Simulation summary

a-SiO₂ slab with 4.1 surface OH per nm², reaction OH* + imidazole → N2C3H3* + H2O, lateral cell area 1.45 nm², under 10 Pa of gas by transition-state theory on ωB97M-V//r2SCAN+rVV10 (remark: r2SCAN+rVV10 missed its lab check on sticking probabilities; one patch of a glass that a learned potential made; the adsorbed and transition states count from slightly different forms of the surface; the reference surface relaxed to a lower form; the slab has a lower form) → Arrhenius activation energy of the reaction from the adsorbed state (250 °C) 2.07 eV, log10 of the rate constant of the reaction from the adsorbed state in s⁻¹ (250 °C) -8.6